* amorphous InGaZnO4, O atom (bonded to 1 In and 2 Ga; 3.82 Å from the defect) at interstitial H (charge +1; as a hydroxyl; nearest metals In at 2.4 Å, Zn at 2.5 Å, Zn at 2.6 Å, In at 2.6 Å and Ga at 2.7 Å): DFT (r2SCAN) (remark: such values missed their lab check; a learned potential made the glass) ¹⁷O C_Q 5.07 MHz, η_Q 0.68